amorphous Mo-Ta-Ni (29 at.% Ta and 12 at.% Ni, balance Mo) was studied in DFT (r2SCAN) (remark: a learned potential made the glass; some cells are partly ordered), where its harmonic phonon specific heat at 100 K equals 0.143 J/(g K), its harmonic phonon specific heat at 150 K equals 0.176 J/(g K), its harmonic phonon specific heat at 200 K equals 0.191 J/(g K), its harmonic phonon specific heat at 250 K equals 0.199 J/(g K), its harmonic phonon specific heat at 300 K equals 0.204 J/(g K) and its harmonic phonon specific heat at 400 K equals 0.208 J/(g K).
Within r²SCAN+rVV10, amorphous SiZrON (30.4 at.% Si, 8.6 at.% Zr, 27.5 at.% O and 33.6 at.% N) (remark: a learned potential made the glass) is found to have an electronic dielectric constant of 3.85 and a static dielectric constant of 9.26.
Ge on the Zr site (Ge_Zr) in amorphous ZrO2 (arithmetic mean over sites) was studied in hybrid DFT (HSE06) (remark: this method failed its lab check; a learned potential made the glass), where its (0/-1) charge transition level above the VBM equals 4.40 eV, its (0/-1) charge transition level below the CBM equals 0.81 eV, its (-1/-2) charge transition level above the VBM equals 2.81 eV, its (-1/-2) charge transition level below the CBM equals 2.40 eV, its (0/-2) charge transition level above the VBM equals 3.60 eV and its (0/-2) charge transition level below the CBM equals 1.61 eV.
Within r²SCAN+rVV10, amorphous hafnium yttrium tantalum lanthanum oxide (Y/(Hf+Y+Ta+La) = 0.28, Ta/(Hf+Y+Ta+La) = 0.27, La/(Hf+Y+Ta+La) = 0.05) (remark: a learned potential made the glass) is found to have a Cahill-Pohl minimum thermal conductivity at 300 K of 0.88 W/mK, a glass-limit thermal conductivity from Cahill's formula for T ≫ ΘD of 0.97 W/mK, a longitudinal sound velocity of 4.74 km/s and a shear wave speed of 2.45 km/s.
amorphous Si-Ge-Se-Te (27 at.% Ge, 26 at.% Se and 5 at.% Te, balance Si) was studied in r²SCAN+rVV10 (remark: a learned potential made the glass), where its harmonic phonon specific heat at 500 K equals 0.408 J/(g K) and its harmonic phonon specific heat at 600 K equals 0.414 J/(g K).
amorphous Te-Ga-Sb (15 at.% Ga and 13 at.% Sb, balance Te) was studied in r²SCAN+rVV10 (remark: a learned potential made the glass; this method failed its lab check; its conductivities tend to be low), where its kAF (T = 100 K) equals 0.133 W/mK, its kAF (T = 150 K) equals 0.138 W/mK, its kAF (T = 200 K) equals 0.140 W/mK, its kAF (T = 250 K) equals 0.141 W/mK, its kAF (T = 400 K) equals 0.142 W/mK and its kAF (T = 500 K) equals 0.142 W/mK.
amorphous silicon aluminum strontium oxide (Al/(Si+Al+Sr) = 0.3, Sr/(Si+Al+Sr) = 0.05) was studied in hybrid DFT (HSE06) (remark: a learned potential made the glass), where its calculated bandgap energy with band tails included equals 6.043 eV.
Within hybrid DFT (HSE06), an O-site vacancy (V_O) in amorphous Ta2O5 (arithmetic mean over sites) (remark: this method failed its lab check; a learned potential made the glass) is found to have a defect U_eff, charge state +1 of -0.15 eV, a defect U_eff, charge state 0 of 0.51 eV and a defect U_eff, charge state -1 of -0.12 eV.
Within DFT (r2SCAN), amorphous Cu74Ti26 (remark: a learned potential made the glass; some cells are partly ordered; this method failed its lab check) is found to have a total thermal conductivity κ_tot at 600 K of 9.94 W/mK.
amorphous Se-Te-Ge (39 at.% Te and 22 at.% Ge, balance Se) was studied in r²SCAN+rVV10 (remark: a learned potential made the glass; this method failed its lab check; its conductivities tend to be low), where its κ at 300 K in the Allen-Feldman model equals 0.124 W/mK and its thermal diffusivity at 300 K equals 0.104 mm²/s.
Within r²SCAN+rVV10, amorphous Se-As (39 at.% As, balance Se) (remark: a learned potential made the glass) is found to have an electronic dielectric constant of 8.52 and a static dielectric constant of 12.5.
amorphous SiBaON (38.9 at.% Si, 2.9 at.% Ba, 13.4 at.% O and 44.8 at.% N) was studied in r²SCAN+rVV10 (remark: a learned potential made the glass), where its mass density equals 3.18 g/cm³.
Within r²SCAN+rVV10, amorphous Si19.43O55.48Na17.67Ca3.89Mg2.83Al0.71 (remark: a learned potential made the glass; the cells have voids) is found to have an electronic dielectric constant of 2.38 and a static dielectric constant of 7.32.
Within hybrid DFT (HSE06), Ti on the Mg site (Ti_Mg) in amorphous CaMgSi2O6 (arithmetic mean over sites) (remark: this method missed its lab check; a learned potential made the glass; HSE06 spreads holes too much in silica) is found to have a vertical defect level above Ev, charge state -1 to 0 of 2.89 eV and a vertical transition level (-1 → 0), depth below the conduction band minimum of 2.84 eV.
amorphous IZO (In:Zn = 78:22) was studied in r²SCAN+rVV10 (remark: a learned potential made the glass), where its electronic dielectric constant equals 4.53 and its static dielectric constant equals 16.0.
amorphous As20Si9Te41Se30 was studied in r²SCAN with HSE06's shift (remark: a learned potential made the glass), where its refractive index (1550 nm) equals 3.387.
Within DFT (r2SCAN), H on the O site (H_O) in amorphous LaAlO3 (arithmetic mean over sites) (remark: the same calculation in HSE06 failed its lab check; a learned potential made the glass) is found to have a (+1/0) charge transition level above the VBM of 3.93 eV, a (0/-1) charge transition level above the VBM of 3.77 eV and a (+1/-1) charge transition level above the VBM of 3.85 eV.
Within r²SCAN+rVV10, amorphous Te-Ge-As (29 at.% Ge and 12 at.% As, balance Te) (remark: a learned potential made the glass; this method failed its lab check; its conductivities tend to be low) is found to have a kAF (T = 100 K) of 0.126 W/mK, a kAF (T = 150 K) of 0.131 W/mK, a kAF (T = 200 K) of 0.133 W/mK, a kAF (T = 250 K) of 0.134 W/mK, a kAF (T = 400 K) of 0.135 W/mK and a kAF (T = 500 K) of 0.135 W/mK.
amorphous Ge16Se57S27 was studied in r²SCAN+rVV10 (remark: a learned potential made the glass), where its mass density equals 3.63 g/cm³.
amorphous yttrium aluminum hafnium oxide (Al/(Y+Al+Hf) = 0.15, Hf/(Y+Al+Hf) = 0.13) was studied in r²SCAN+rVV10 (remark: a learned potential made the glass; this method failed its lab check; its conductivities tend to be low), where its kAF (T = 100 K) equals 0.462 W/mK, its kAF (T = 150 K) equals 0.641 W/mK, its kAF (T = 200 K) equals 0.763 W/mK, its kAF (T = 250 K) equals 0.845 W/mK, its kAF (T = 400 K) equals 0.968 W/mK and its kAF (T = 500 K) equals 1.00 W/mK.
Within DFT (r2SCAN), amorphous Co70Ni19Ta11 (remark: a learned potential made the glass) is found to have a mass density of 10.318 g/cm³, a CN_avg of 12.475, a mean nearest-neighbour bond distance of 2.546 Å and an energy of formation ΔEf of 0.064 eV atom⁻¹.
amorphous Se-Ge (14 at.% Ge, balance Se) was studied in r²SCAN+rVV10 (remark: a learned potential made the glass), where its harmonic phonon specific heat at 100 K equals 0.223 J/(g K), its harmonic phonon specific heat at 150 K equals 0.265 J/(g K), its harmonic phonon specific heat at 200 K equals 0.285 J/(g K), its harmonic phonon specific heat at 250 K equals 0.296 J/(g K), its harmonic phonon specific heat at 300 K equals 0.303 J/(g K) and its harmonic phonon specific heat at 400 K equals 0.310 J/(g K).
Within DFT (r2SCAN), amorphous Fe67B21Co12 (remark: a learned potential made the glass) is found to have a mass density of 7.49 g/cm³.
Within DFT (r2SCAN), a Ti interstitial defect (Ti_i) in amorphous Ga2O3 (arithmetic mean over sites) (remark: the same calculation in HSE06 failed its lab check; a learned potential made the glass; only 1 of 6 sites gave a value) is found to have a (+1/0) charge transition level above the VBM of 2.26 eV and a (+2/0) charge transition level above the VBM of 2.56 eV.
Within r²SCAN+rVV10, amorphous Si80B20 oxide (remark: a learned potential made the glass; the cells have voids) is found to have a mean Born effective charge of boron of 2.17 e, a mean Born effective charge of oxygen of -1.58 e and a mean Born effective charge of silicon of 3.21 e.
Interstitial Au in amorphous Al2O3 (mean over sites) was studied in hybrid DFT (HSE06) (remark: this method missed its lab check; a learned potential made the glass), where its vertical defect level above Ev, charge state +3 to +2 equals 2.71 eV, its vertical transition level (+3 → +2), depth below the conduction band minimum equals 2.75 eV, its vertical defect level above Ev, charge state +2 to +1 equals 3.10 eV, its vertical transition level (+2 → +1), depth below the conduction band minimum equals 2.36 eV, its vertical defect level above Ev, charge state 0 to +1 equals 1.61 eV and its vertical transition level (0 → +1), depth below the conduction band minimum equals 3.85 eV.
amorphous aluminum lanthanum scandium oxide (Al0.62La0.31Sc0.07O1.5) was studied in r²SCAN+rVV10 (remark: a learned potential made the glass; this method failed its lab check; its conductivities tend to be low), where its kAF (T = 600 K) equals 1.07 W/mK.
A Co interstitial defect (Co_i) in amorphous La2O3 (arithmetic mean over sites) was studied in hybrid DFT (HSE06) (remark: this method missed its lab check; a learned potential made the glass; only 2 of 5 sites gave a value), where its vertical defect level above Ev, charge state +2 to +1 equals 4.32 eV and its vertical transition level (+2 → +1), depth below the conduction band minimum equals 0.43 eV.
Within r²SCAN+rVV10, amorphous SiAlZrON (32.1 at.% Si, 4.9 at.% Al, 3.7 at.% Zr, 20.2 at.% O and 39.2 at.% N) (remark: a learned potential made the glass) is found to have a mean Born effective charge of aluminum of 2.79 e, a mean Born effective charge of nitrogen of -2.41 e, a mean Born effective charge of oxygen of -2.06 e, a mean Born effective charge of silicon of 3.29 e and a mean Born effective charge of zirconium of 4.39 e.
Interstitial Li in amorphous TeO2 (mean over sites, Fermi level at the valence band's top, against bcc Li) was studied in DFT (r2SCAN) (remark: the same calculation in HSE06 failed its lab check; a learned potential made the glass), where its formation energy in charge state +1 equals -3.99 eV and its formation energy in charge state 0 equals -1.65 eV.
Within hybrid DFT (HSE06), interstitial C in amorphous La2Si2O7 (remark: this method missed its lab check; a learned potential made the glass) is found to have a σ[ε_vert(-4→-3) − E_VBM] over sites of 0.41 eV.
Within r²SCAN+rVV10, amorphous Si-Ti-O (cation ratio Si:Ti = 89:11) (remark: a learned potential made the glass; this method failed its lab check; its conductivities tend to be low) is found to have a kAF (T = 100 K) of 0.462 W/mK, a kAF (T = 150 K) of 0.634 W/mK, a kAF (T = 200 K) of 0.753 W/mK, a kAF (T = 250 K) of 0.839 W/mK, a kAF (T = 400 K) of 0.995 W/mK and a kAF (T = 500 K) of 1.05 W/mK.